Simulation summary

GaAs (F-43m), in tension along [100], other stresses relaxed | r2SCAN | transverse strain (along [010], at 15% tensile strain): -3.2 % | transverse strain (along [010], at 17.5% tensile strain): -3.5 % | transverse strain (along [010], at 20% tensile strain): -3.7 % | transverse strain (along [010], at 22.5% tensile strain): -4.0 % | transverse strain (along [010], at 25% tensile strain): -4.2 % | transverse strain (along [010], at 27.5% tensile strain): -4.6 %
cubic TiN (titanium mononitride) (Fm-3m), in tension along [210], other stresses relaxed | r2SCAN | transverse strain (along [001], at 1% tensile strain): -0.2 % | transverse strain (along [001], at 2.5% tensile strain): -0.4 % | transverse strain (along [001], at 5% tensile strain): -0.8 % | transverse strain (along [001], at 7.5% tensile strain): -1.2 % | transverse strain (along [001], at 10% tensile strain): -1.6 %
cubic C (carbon) (Fd-3m), in compression along [111], other stresses relaxed | r2SCAN | transverse strain (perpendicular to the load and to [1-10], at 12% compressive strain): 1.0 % | transverse strain (perpendicular to the load and to [1-10], at 14% compressive strain): 1.3 % | transverse strain (perpendicular to the load and to [1-10], at 16% compressive strain): 1.6 % | transverse strain (perpendicular to the load and to [1-10], at 18% compressive strain): 2.0 % | transverse strain (perpendicular to the load and to [1-10], at 20% compressive strain): 2.5 % | transverse strain (perpendicular to the load and to [1-10], at 22% compressive strain): 3.2 %
cubic Mo (molybdenum) (Im-3m), in compression along [100], other stresses relaxed | r2SCAN | transverse strain (perpendicular to the load and to [010], at 0.8% compressive strain): 0.2 % | transverse strain (perpendicular to the load and to [010], at 2% compressive strain): 0.5 % | transverse strain (perpendicular to the load and to [010], at 4% compressive strain): 1.1 % | transverse strain (perpendicular to the load and to [010], at 6% compressive strain): 1.6 % | transverse strain (perpendicular to the load and to [010], at 8% compressive strain): 2.3 % | transverse strain (perpendicular to the load and to [010], at 10% compressive strain): 3.4 %